Computed values

compound	space group	case	theory	remark	CBM depth below vacuum [eV]	measured
CaBiO2Cl	P21/m	(010) facet, 10.2 Å thick	SCAN+rVV10	-	2.4	-
YHBrI	P-3m1	sheet, 3 layers	HSE06+D3	doubtful	2.4	-
Hg3SeTe2	Imm2	(010) facet, 6.8 Å thick	vdW-DF2	-	4.8	-
Ca2Ge3O8	C2/m	(110) surface, 5.1 Å film	HISS	-	3.0	-
In3Al2NP4	Cm	(010) surface, 7.8 Å film	DFT (LDA)	-	4.3	-
TlHfS2F	P21/m	(010) surface, 3.6 Å film	hybrid DFT (HSE06)	-	3.6	-
ordered Mg2Si0.25Sn0.75	Pm-3m	(111) facet, 3.8 Å thick	hybrid DFT (HSE06)	-	3.0	-
BaSrMgAs2	Cmc21	(110) facet, 13.1 Å thick	DFT (r2SCAN)	-	1.7	-
SnZnSSe	R3m	2D sheet, layer count 2	rev-vdW-DF2	doubtful	4.2	-
InAlSe3	R3m	2D sheet, thickness 1 layer	r2SCAN+D3(BJ)	doubtful	5.0	-
SiSn	P4322	(001) surface, 8.9 Å film, hydrogen-capped	WC	-	3.7	-
PbSnS2	Pmmn	(010) facet, 5.8 Å thick	DFT-PBEsol	-	3.0	-
anatase titanium dioxide	I41/amd	(101) facet, 14.0 Å thick	TASK	-	4.4	TiO2 (anatase, I41/amd): electron affinity = 4.1 eV (conduction band minimum relative to vacuum)
HfSn2S4Se2	C2/m	2D sheet, layer count 2	BEEF-vdW	-	5.9	-
ordered ZnS0.4Se0.2Te0.4	I-4m2	(100) facet, 8.1 Å thick	DFT (r2SCAN)	-	3.5	-
MnAuO3	P21/m	(100) surface, 4.4 Å film	hybrid DFT (HSE06)	not the ground state	4.9	-
trigonal Na3InCl6	P-31c	(0001) facet, 12.4 Å thick	HSE12s	-	3.9	-
wurtzite-stannite Li2CdGeS4	-	(110) facet, 10.2 Å thick	DFT (LDA)	-	3.6	-
GeAs2 (germanium diarsenide)	-	neutral germanium-on-arsenic antisite (GeAs) (site 4 of 4) in a sheet, simulation box of 48 atoms	r2SCAN+D3(BJ)-ATM	-	4.8	-
WMoO6	Pm	sheet, 1 layer	rev-vdW-DF2	doubtful	7.8	-
ordered In0.6Al0.4As0.8Sb0.2	Imm2	(010) facet, 4.3 Å thick	HSEsol+SOC	-	3.5	-
PbCd4Te5	Imm2	(100) facet, 4.6 Å thick	DFT (r2SCAN)	-	3.4	-
Cd2ZnSeTe2	Cm	(010) facet, 8.8 Å thick	DFT-PBEsol	-	3.9	-
gadolinium aluminate perovskite	Pnma	(100) facet, 5.3 Å thick	DFT (r2SCAN)	-	2.2	-